Simulation summary

When Bi1 Cu1 Sn1 (R-3m) is calculated with r2SCAN+rVV10, the density of electronic states g(E) within roughly 0.2 eV on either side of the Fermi level is 0.383 states/eV per atom.

We ran r2SCAN on Al4 Co1 Cu1 Rh2 (R-3m) and found that its mean atomic volume is 12.8 Å³/atom.

We ran PBEsol+DMFT on Pd6 Ta7 (R-3m) and found that its theoretical energy gap is 0.00 eV.

We ran r2SCAN on Fe5 Hf4 Y1 (P4/mmm) and found that its D_calc is 11.44 g/cc, its mean nearest-neighbour (NN) spacing is 2.689 Å, its a is 3.144 Å, its unit-cell parameter c is 15.89 Å and its mean first-shell distance at the Fe site is 2.847 Å.

When Ag1 As2 Ca2 Cu1 (P-6m2) is calculated with MACE-MPA-0 (machine-learned potential), the single-crystal elastic constant C44 is 29.83 GPa, the polycrystalline Poisson's ratio ν (Hill average) is 0.269, the vL (polycrystal) is 4.351 km/s, the transverse elastic wave velocity in the polycrystal is 2.445 km/s and the elastic Debye temperature θD is 290.6 K.

When BaPb2Te3 (P-3m1) is calculated with PBEsol, the B0 is 40 GPa.

We ran LDA on Ag2 Cu1 Sn1 (Fm-3m) (under 4 GPa pressure) and found that its density of electronic states g(E) within roughly 0.2 eV on either side of the Fermi level is 0.217 states/eV per atom and its average vF is 11.73 10⁵ m/s.

We ran rVV10 on Nb1 Se6 Sn2 Ta1 Te2 (P3m1) and found that its theoretical energy gap is 0.00 eV.